Calculated properties

cubic ZrCo7Pd24 [Pm-3m, No. 221] by DFT (r2SCAN) → density 10.93 g/cc, energy relative to competing phases 47 meV/atom, atomization energy per atom 4.38 eV atom⁻¹, density of states at the Fermi energy 0.78 per eV per atom
tetragonal ZrNi4As2 [P4_2/mnm, No. 136] by DFT (r2SCAN) → density 8.58 g/cc, energy relative to competing phases -14 meV/atom, atomization energy per atom 4.86 eV atom⁻¹, density of states at the Fermi energy 0.74 per eV per atom